ωB97M-V//ωB97X-D3(BJ) gives the gas-phase dissociative ionization e⁻ + B(NMe3) → B + NMe3⁺ + 2 e⁻ (remark: not checked against measurements) a thermochemical threshold energy at 0 K of 8.63 eV.

ωB97M-V//ωB97X-D3(BJ) predicts that the gas-phase dissociative electron attachment e⁻ + WF4(NH2) → WF3(NH2)⁻ + F (remark: not checked against measurements) has a thermochemical threshold energy at 0 K of 3.82 eV.

PBE0-D3(BJ)//ωB97X-D3(BJ) predicts that the gas-phase dissociative electron attachment e⁻ + C2HF3 → CHF=CF⁻ + F (parent molecule: trifluoroethylene) (remark: not checked against measurements) has a thermochemical threshold energy at 0 K of 3.59 eV.

CCSD(T)//ωB97X-D3(BJ) predicts that the gas-phase dissociative electron attachment e⁻ + Pd(allyl)H → PdH⁻ + allyl (remark: not checked against measurements) has a thermochemical threshold energy at 0 K of 0.99 eV.

r²SCAN-D4//ωB97X-D3(BJ) predicts that the dissociative (e,2e) ionization of gas-phase Zr(CF3)Cl3 to CF3⁺ and neutral ZrCl3 (remark: not checked against measurements) has a thermochemical threshold energy at 0 K of 11.78 eV.

r²SCAN-D4//ωB97X-D3(BJ) gives the gas-phase dissociative electron attachment e⁻ + GaCl(OMe) → GaCl + OCH3⁻ (remark: not checked against measurements) a thermochemical threshold energy at 0 K of 0.12 eV.

ωB97M-V//ωB97X-D3(BJ) predicts that the gas-phase dissociative ionization e⁻ + GeH2(OMe) → GeH(OMe) + H⁺ + 2 e⁻ (remark: not checked against measurements) has a thermochemical threshold energy at 0 K of 15.14 eV.

r²SCAN-D4//ωB97X-D3(BJ) predicts that the gas-phase dissociative ionization e⁻ + AlMe2(SMe) → AlMe(SMe)⁺ + CH3 + 2 e⁻ (remark: not checked against measurements) has a thermochemical threshold energy at 0 K of 9.82 eV.

r²SCAN-D4//ωB97X-D3(BJ) predicts that the gas-phase dissociative electron attachment e⁻ + AsH(CF3) → AsH⁻ + CF3 (remark: not checked against measurements) has a thermochemical threshold energy at 0 K of 1.34 eV.

r²SCAN-D4//ωB97X-D3(BJ) gives the gas-phase dissociative electron attachment e⁻ + VO2F → VO2⁻ + F (remark: not checked against measurements) a thermochemical threshold energy at 0 K of 3.88 eV.

r²SCAN-D4//ωB97X-D3(BJ) gives the gas-phase dissociative ionization e⁻ + InMe(NH3) → InMe⁺ + NH3 + 2 e⁻ (remark: not checked against measurements) a thermochemical threshold energy at 0 K of 7.62 eV.

PBE0-D3(BJ)//ωB97X-D3(BJ) gives the gas-phase DI channel e⁻ + CuCl(OH2) → 2e⁻ + Cu(OH2)⁺ + Cl (remark: not checked against measurements) a thermochemical threshold energy at 0 K of 10.96 eV.